Computed values

vdW-DF2 predicts that GaCl3 on NH-covered TiN(111) (θ = 1 ML NH, next-layer N sites) (coverage 1.08 per nm², intact) (remark: an idealized termination) has a length of the shortest adsorbate-to-surface Ga-N bond of 2.03 Å.
r2SCAN gives an O atom (bonded to 1 In, 1 Ga and 1 Zn; 2.96 Å from the defect) at an O vacancy holding one H (charge -1; as H on metal; the missing O was bonded to 1 In and 2 Zn; nearest metals Zn at 1.9 Å, In at 2.4 Å, Zn at 2.8 Å, Ga at 3.2 Å and Ga at 3.4 Å) in InGaZnO4 in a low-density amorphous state at 5.24 g/cm³ (remark: such values missed their lab check; a learned potential made the glass; metals trap two of the electrons, and in HSE06 such forms are almost never as stable as charge +1) a NQCC C_Q for ¹⁷O of 4.34 MHz and a η (EFG) of 0.72.
B2GP-PLYP-D3(BJ)//ωB97X-D3(BJ) gives the gas-phase dissociative electron attachment e⁻ + ZnMe(CH2Ph) → ZnMe⁻ + CH2Ph (remark: not checked against measurements; spin-contaminated) an E_th (thermochemical, 0 K) of 1.97 eV.
r²SCAN+rVV10 predicts that B(OiPr)3 adsorbed on α-cristobalite SiO2(101) with 4.9 single silanols per nm² (coverage 0.61 per nm², intact) has a smallest H-acceptor separation among surface-donated O-H···O hydrogen bonds of 1.76 Å and a largest Δr(C–O) upon adsorption of 0.028 Å.
HSE06 (partly with r²SCAN force constants) + T-matrix and Boltzmann transport predicts that the point defect H_i in zinc-blende GeSi (ordered model, charge +1, no free-carrier scattering, 1e20 defects/cm³) (remark: the same calculation in r2SCAN missed its lab check on dopants that give free carriers; the real, disordered material conducts heat much less well; rough, as an atom is too loosely held to be harmonic) has a lattice thermal conductivity κ_L at 300 K with the defect modeled as a massless force-constant perturbation of 87.6 W m-1 K-1.
transition-state theory on optB88-vdW//r²SCAN+rVV10 gives bis(ethylbenzene)molybdenum adsorbed on a full inhibitor layer of 3-hexyne (bound by hexyne → C6H9* + ½ H2; 3.3 per nm²), less one molecule per cell, on bare Mo(110) (1.54 nm² cell) (remark: not checked against measurements; a structure isn't fully relaxed; with estimated vibrations) an Arrhenius E_des for intact molecular desorption at 250 °C of 0.94 eV, a 150 °C rate constant for desorption as the intact molecule, as log10(k/s⁻¹) of 7.2, a 250 °C rate constant for desorption as the intact molecule, as log10(k/s⁻¹) of 9.4 and a 350 °C rate constant for desorption as the intact molecule, as log10(k/s⁻¹) of 10.8.
r²SCAN+rVV10 gives a free-standing (-111) film of 5 cation layers cut from monoclinic (P21/c) ZrO2 (with 2 × (O replaced by 2 F) on each face per 44 Å² cell) (remark: not checked against measurements) an in-plane surface stress τ in the direction of the 6.76 Å cell vector (positive in tension) of -0.03 N/m, a τ_⊥ (surface stress normal to the 6.76 Å cell edge, tension positive) of -0.28 N/m and a magnitude of the shear component of the surface stress along the 6.76 Å axis of 0.78 N/m.
transition-state theory on r²SCAN+rVV10 predicts that the reaction O-H* + MoCp2H2 → O-MoH(C5H5)2* + H2 (MoCp2H2 = bis(cyclopentadienyl)dihydridomolybdenum) on amorphous TiO2 surface bearing 4.1 OH groups per nm² (1.46 nm² cell, gas at 10 Pa) (remark: not checked against measurements; one patch of a glass that a learned potential made) has a log10 A (s⁻¹) for desorption of the gaseous product at 250 °C of 12.3 and a log10 of the desorption rate constant of the gaseous product in s⁻¹ at 250 °C of 12.7.